{"formula": "(101)-oriented thulium nickel borocarbide surface", "sg": "I4/mmm", "case": "terminated by a half-occupied layer of Tm over Ni", "xc": "DFT-r2SCAN", "surface energy γ [J/m²]": 2.3}